LaIn2BiTe4 (P2/m, #10) | vdW-DF-cx | formation energy -0.64 eV/atom
dipalladium silicide (P-62m, #189), +2% biaxial strain parallel to (10-10) | DFT (LDA) | density of states within about 0.2 eV of the Fermi level 0.222 states/eV per atom
Mn4GaPb3 (R3, #146), with the lattice vectors of Mn4GaGe3 | PBEsol+DMFT | largest lasting moment of a d shell in the paramagnet 1.842 μB | largest instantaneous moment of a d shell 2.559 μB | mass enhancement of the quasiparticles 3.785
FeBiO4 (I4_1/a, #88) | DFT-PBEsol | formation energy -1.10 eV/atom
Ti3FeO6 (Cmc2_1, #36) | DFT-r2SCAN | density 5.048 g/cm³ | mean distance to the nearest neighbour 1.996 Å | lattice constant a 7.888 Å | lattice constant b 9.760 Å | lattice constant c 5.050 Å | mean distance from the Ti site to its 7 nearest neighbours 2.083 Å
CoAg2Sn4 (C2/m) | DFT-r2SCAN | mean distance from the Co site to its 8 nearest neighbours 2.651 Å
LaLuAsBi (R3m), -1.5% biaxial strain in the (0001) plane | DFT-r2SCAN | density of states within about 0.2 eV of the Fermi level 0.140 states/eV per atom | energy relative to the unstrained cell 4.969 meV/atom | mean in-plane stress, positive in tension -1.689 GPa
K3NaCl8F4 (I4/mmm, #139) | DFT-HSE06 | electron effective mass 0.62 m_e
CrPt9Au2 (P4/mmm), on the lattice of CrPt9Cu2 | MS1 | density of states within about 0.4 eV of the Fermi level 0.932 states/eV per atom | spin polarisation near the Fermi level 10.63 % | largest spin moment on one atom 2.487 μB
FePd2Zn (I4/mmm, #139), moments aligned in the same direction | DFT-HSE06 | magnetic moment 0.90 μB/atom
W4S3Se5 (Pm, #6), -0.8% biaxial strain parallel to (001) | r2SCAN+D3(BJ) | longest distance from Se to its first shell of neighbours 2.526 Å | strain normal to the (001) plane 0.329 %
MgAg2Cd (P4/mmm, #123) | WC | density of states within about 0.2 eV of the Fermi level 0.275 states/eV per atom
CoNiHf3Si4 (Cm, #8) | DFT-PBEsol | density of states within about 0.2 eV of the Fermi level 0.514 states/eV per atom
YCu4Al2 (I4/mmm, #139) | PET-MAD-S 1.6 (machine-learned potential) | bulk modulus 109 GPa
Be4ZnTe5 (I-4m2, #119) | PBEsol0 | calculated smallest direct gap 3.267 eV | median energy of the optical transitions 6.525 eV
LaMnTiSi2 (I-4m2, #119) | MACE-MPA-0 (machine-learned potential) (remark: without LO-TO splitting) | highest zone-center phonon 306 cm-1
ZrNb5C4 (P3m1, #156) | DFT-r2SCAN | density 7.276 g/cm³ | mean distance to the nearest neighbour 2.190 Å | lattice constant a 3.193 Å | lattice constant c 15.61 Å | mean distance from the Nb site to its first shell of neighbours 2.222 Å
Sr4PbSeI2 (P2/m, #10) | DFT-PBEsol | calculated band gap 0.00 eV
C3H12GaN (R3m), at 6 GPa | r2SCAN+D4 (remark: doubtful) | hole mass (harmonic mean over directions) 1.067 m_e
Zr2WTi2C5 (R-3m, #166), pressurized to 12 GPa | DFT-r2SCAN | lattice constant a 3.128 Å | lattice constant c 76.71 Å | density 8.001 g/cm³ | mean distance to the nearest neighbour 2.189 Å | shortest distance from W to its first shell of neighbours 2.167 Å | longest distance from W to its first shell of neighbours 2.175 Å
bismuth oxysulphide (Pnnm, #58) | DFT-r2SCAN (remark: doubtful: the cell's symmetry or starting geometry may have kept it from a lower structure) | median energy of the optical transitions 4.563 eV
manganous carbonate (P2/c, #13), 120° spiral magnetic order | DFT-HSE06 | magnetic moment 0.00 μB/atom
LaSc2Si4 (Immm) | DFT-HSE06 | calculated band gap 0.00 eV
Hf2PtNi3Al2 (P3m1, #156) | DFT-PBEsol | volume 14.7 Å³/atom